First-principles data

La₂ZnO₄ [#138] was studied in HSE06 hybrid DFT, where its total magnetic moment per atom equals 0.0 μB per atom.